DFT results

HSE06 predicts that NNi3Sn in Pm-3m (+1.5% (111) biaxial strain) has a calculated energy gap of 0.00 eV.
HSE06 predicts that Fe2S4Sr in I4/m has a magnetization M of 0.00 μB/atom.